First-principles data

[PBE] ordered In0.5Ga0.5Se, Si incorporated on the Ga sublattice (Si_Ga) in a sheet, 1 out of 9 (remark: doubtful): WF = 3.7 eV
[r2SCAN] MgCu(110) slab (P4mm), t_film = 6.6 Å: WF = 3.9 eV
[PBE] Ta2VC3(001) slab (Immm), t_film = 9.2 Å: WF = 4.0 eV
[PBEsol] Ga3As2Sb(010) slab (Imm2), t_film = 6.2 Å: WF = 4.7 eV